First-principles data

Calculations on Pd<sub>12</sub>AgBi<sub>3</sub> [P4/mmm, No. 123] with r²SCAN yield a permittivity at 633 nm (ε1) of -6.8 and a permittivity at 633 nm (ε2) of 36.
Calculations on TaNb<sub>2</sub>S<sub>6</sub> [C2/m, No. 12] with r2SCAN+rVV10 yield a permittivity at 633 nm (ε1) of -0.63 and a permittivity at 633 nm (ε2) of 6.8.
With r²SCAN, we obtain for La<sub>4</sub>RuZn<sub>2</sub> [C2/m, No. 12] a permittivity at 633 nm (ε1) of -5.7 and a permittivity at 633 nm (ε2) of 19.
Calculations on V<sub>2</sub>RhC [P6<sub>3</sub>/mmc, No. 194] with r²SCAN yield a permittivity at 633 nm (ε1) of -11 and a permittivity at 633 nm (ε2) of 38.
With r2SCAN+U, we obtain for V<sub>2</sub>MoO<sub>6</sub> [P4<sub>2</sub>/mnm, No. 136] a permittivity at 633 nm (ε1) of 3.4 and a permittivity at 633 nm (ε2) of 2.3.
With r²SCAN, we obtain for Cu<sub>3</sub>Ir<sub>3</sub>S<sub>8</sub> [R-3m, No. 166] a permittivity at 633 nm (ε1) of 7.1 and a permittivity at 633 nm (ε2) of 7.2.
Calculations on Pd<sub>2</sub>AuGa<sub>8</sub> [C2/m, No. 12] with r²SCAN yield a permittivity at 633 nm (ε1) of -15 and a permittivity at 633 nm (ε2) of 39.
With r²SCAN, we obtain for Mg<sub>7</sub>PtGe<sub>2</sub> [P3m1, No. 156] a permittivity at 633 nm (ε1) of 13 and a permittivity at 633 nm (ε2) of 13.
With r²SCAN, we obtain for Nb3Si2 [P4/mbm] a permittivity at 633 nm (ε1) of -0.01 and a permittivity at 633 nm (ε2) of 22.
With r²SCAN, we obtain for BaAu<sub>4</sub>Al [C2/m, No. 12] a permittivity at 633 nm (ε1) of -5.7 and a permittivity at 633 nm (ε2) of 16.
With r²SCAN, we obtain for D03 PrMg<sub>3</sub> a permittivity at 633 nm (ε1) of -0.89 and a permittivity at 633 nm (ε2) of 18.
With r²SCAN, we obtain for La<sub>3</sub>Ir<sub>2</sub>Ga<sub>3</sub> [Cmcm, No. 63] a permittivity at 633 nm (ε1) of -1.2 and a permittivity at 633 nm (ε2) of 19.
With r²SCAN, we obtain for Hf<sub>2</sub>InN [R-3m, No. 166] a permittivity at 633 nm (ε1) of 1.3 and a permittivity at 633 nm (ε2) of 25.
Calculations on HoTe3 [Cmcm] with r2SCAN+rVV10 yield a permittivity at 633 nm (ε1) of -3.4 and a permittivity at 633 nm (ε2) of 2.7.
Calculations on YAg<sub>3</sub> [Pm-3n, No. 223] with r²SCAN yield a permittivity at 633 nm (ε1) of -5.7 and a permittivity at 633 nm (ε2) of 31.
Calculations on Hf2NiRh5 [Pbam] with r²SCAN yield a permittivity at 633 nm (ε1) of -2.2 and a permittivity at 633 nm (ε2) of 14.
With r²SCAN, we obtain for CuZn<sub>4</sub> [Cm, No. 8] a permittivity at 633 nm (ε1) of -17 and a permittivity at 633 nm (ε2) of 20.
Calculations on ZrBe13 [Fm-3c] with r²SCAN yield a permittivity at 633 nm (ε1) of 8.8 and a permittivity at 633 nm (ε2) of 16.
Calculations on BaAu3Ga [P4/nmm] with r²SCAN yield a permittivity at 633 nm (ε1) of -0.40 and a permittivity at 633 nm (ε2) of 11.
Calculations on La<sub>3</sub>YAg<sub>4</sub> [P4/mmm, No. 123] with r²SCAN yield a permittivity at 633 nm (ε1) of -3.8 and a permittivity at 633 nm (ε2) of 10.
Calculations on TaFeCo [Imma, No. 74] with r²SCAN yield a permittivity at 633 nm (ε1) of -2.1 and a permittivity at 633 nm (ε2) of 27.
Calculations on Nb<sub>2</sub>V<sub>3</sub>Ga [P6<sub>3</sub>/mmc, No. 194] with r²SCAN yield a permittivity at 633 nm (ε1) of -2.2 and a permittivity at 633 nm (ε2) of 27.
With r²SCAN, we obtain for HfCuZn2 [F-43m] a permittivity at 633 nm (ε1) of -1.8 and a permittivity at 633 nm (ε2) of 21.
With r²SCAN, we obtain for Ca<sub>2</sub>Cu<sub>3</sub>AlSi<sub>4</sub> [P-4m2, No. 115] a permittivity at 633 nm (ε1) of 9.3 and a permittivity at 633 nm (ε2) of 15.
Calculations on Ag<sub>5</sub>Zn<sub>3</sub> [P4/mmm, No. 123] with r²SCAN yield a permittivity at 633 nm (ε1) of -17 and a permittivity at 633 nm (ε2) of 2.6.
Calculations on Cu<sub>6</sub>AuAl<sub>2</sub> [P-1, No. 2] with r²SCAN yield a permittivity at 633 nm (ε1) of -12 and a permittivity at 633 nm (ε2) of 4.5.
With r²SCAN, we obtain for Ba<sub>3</sub>Au<sub>2</sub>Sn<sub>4</sub> [C2/m, No. 12] a permittivity at 633 nm (ε1) of 2.3 and a permittivity at 633 nm (ε2) of 13.
With r²SCAN, we obtain for Ag<sub>8</sub>ZnAl<sub>4</sub> [C2/m, No. 12] a permittivity at 633 nm (ε1) of -15 and a permittivity at 633 nm (ε2) of 18.
With r²SCAN, we obtain for YZnGa<sub>2</sub>Al [I-4m2, No. 119] a permittivity at 633 nm (ε1) of 0.58 and a permittivity at 633 nm (ε2) of 23.
With r²SCAN, we obtain for BaIrInGe [P4/nmm] a permittivity at 633 nm (ε1) of -4.3 and a permittivity at 633 nm (ε2) of 12.
Calculations on La<sub>2</sub>Ru<sub>2</sub>Sn<sub>2</sub>N [C2/m, No. 12] with r²SCAN yield a permittivity at 633 nm (ε1) of 6.5 and a permittivity at 633 nm (ε2) of 16.
With r²SCAN, we obtain for BaNiPdGa [R3m, No. 160] a permittivity at 633 nm (ε1) of -4.0 and a permittivity at 633 nm (ε2) of 12.